[HSE06 on r²SCAN+rVV10 geometries] van der Waals heterostructure of monolayer GaSe on polar monolayer Ga2Se3 (α-In2Se3 structure), (1×1)/(1×1) heterostructure, polar layer lattice-matched by strain and polarized away from the GaSe on its six-coordinate side (remark: not checked against measurements): valence band maximum relative to the vacuum above (at 0.21 of the way from Γ to K) = -6.194 eV, share of the valence band maximum on layer 1 from the bottom = 14 %, share of the valence band maximum on layer 2 from the bottom = 86 %, conduction band minimum relative to the vacuum above (at M) = -4.637 eV, share of the conduction band minimum on layer 1 from the bottom = 98 %, share of the conduction band minimum on layer 2 from the bottom = 2 %
[HSE06 on r²SCAN geometries] amorphous ternary oxide containing indium and gallium in a mole ratio of 1 to 1, Ga atom (bonded to 4 O; 3.47 Å from the defect) at interstitial H (charge +1; as a hydroxyl; nearest metals In at 2.7 Å, In at 2.7 Å, In at 2.9 Å, Ga at 2.9 Å and In at 3.0 Å) (remark: such values missed their lab check; a learned potential made the glass): quadrupole coupling C_Q of ⁷¹Ga = -14.5 MHz
[r²SCAN-D4//ωB97X-D3(BJ)] gas-phase dissociation AlCl2(NMe2) → AlCl(NMe2) + Cl (remark: not checked against measurements): bond dissociation energy at 0 K = 5.00 eV
[r²SCAN+rVV10] monoclinic HfO2, space group P21/c, doped with lutetium (6.25% of cation sites) and containing 1.56% compensating oxygen vacancies, εxx = εyy = 0% referred to the polar phase's (001) plane, this phase's own lowest-energy orientation, one SQS realization, Hf30Lu2O63: effective coordination number of Lu = 6.3, mean bond length of Lu = 2.199 Å, effective coordination number of Hf = 6.7, mean bond length of Hf = 2.123 Å, effective coordination number of O = 3.4, mean bond length of O = 2.127 Å
[PBEsol on HSE06 geometries] InGaZnO4 [P2/m], nitrogen at the oxygen position, Ga and Zn ordered in rows, charge +1, spin 1, on the O site with 2 Ga and 2 Zn at a mean 1.99 Å, about Cs symmetry, nucleus: Ga with 4 O at 1.84 to 1.88 Å, 2.67 Å from the atom with the most spin (remark: this charge is never the stable one; the isotropic part lacks core polarization): isotropic ⁶⁹Ga hyperfine coupling a = -25.5 MHz, axial ⁶⁹Ga hyperfine coupling b (A∥ = a + 2b) = 0.79 MHz
[PW6B95-D3(BJ)//ωB97X-D3(BJ)] the reactant complex of the gas-phase insertion WCl5 + SiCl2 → W(SiCl3)Cl4, doublet (remark: not checked against measurements; strong spin-orbit coupling is left out): enthalpy at 298 K relative to the separated reactants = -63.6 kJ/mol
[harmonic transition-state theory on RPBE//rev-vdW-DF2] Al(N(CH3)3)* → Al* + N(CH3)3* on Al-terminated Al3Ta(110): log10 of the forward rate constant in s⁻¹ (200 °C) = 11.4, log10 of the forward rate constant in s⁻¹ (300 °C) = 11.7, log10 of the forward rate constant in s⁻¹ (400 °C) = 11.9, log10 of the backward rate constant in s⁻¹ (300 °C, per site at unit coverages) = 10.2
[RPBE//rev-vdW-DF2] Langmuir–Hinshelwood step Al(CH3)(a) + H(a) → Al(a) + CH4(a) on the (321) face of Mo (remark: this method puts whole depositions too far uphill): reaction energy (each species adsorbed separately) = 0.34 eV
[PBEsol + Landauer transport] B20 CoSi(001) / 4 atomic planes of rock-salt TiN(001) / B20 CoSi(001) junction, stack listed bottom to top, 1:2:1 surface unit cells, maximum strain 2.4%, twist between close-packed rows of successive crystals 23° then 23° (remark: the same calculation in r2SCAN missed its lab check on sharp joins of pure metals; an idealized interface; sensitive to the cell, as the crystal has few channels; its magnetic state is unsure): specific resistance = 235 fΩ m², mean electron reflection probability = 94.3 %, Landauer conductance per area = 0.004012 ×10¹⁵ S/m²
[r²SCAN-D4/SMD//B3LYP-D4 with 12 explicit outer waters] aqueous half-reaction [SnCl3(OH)(H2O)2] + 2 e⁻ ⇌ [SnCl3(OH)]²⁻ + 2 H2O (remark: the method's mean absolute error on like measurements is 0.30 V; a species often fell apart among outer waters): standard reduction potential vs SHE = -0.10 V
[HSE] bixbyite In2O3, yttrium at the indium position, charge +1, spin 1/2, on the In site with 6 O at a mean 2.19 Å, about C2 symmetry, nucleus: In with 6 O at 2.12 to 2.26 Å, 2.26 Å from the atom with the most spin, mean of 2 alike (remark: the isotropic part lacks core polarization): principal ¹¹⁵In hyperfine value (smallest in size) = -50.0 MHz, principal ¹¹⁵In hyperfine value (middle in size) = -50.6 MHz, principal ¹¹⁵In hyperfine value (largest in size) = -54.0 MHz
[r²SCAN] an extra Mo atom in amorphous TaC, relaxed from the largest voids, mean over sites (remark: this method missed its lab check; a learned potential made the glass; a lower path may be missing; the glass settled further at some sites; single hops understate the barrier to diffusion): barrier of the easiest single hop = 1.96 eV, solution energy at the easiest hop's saddle (against bulk Mo) = 1.58 eV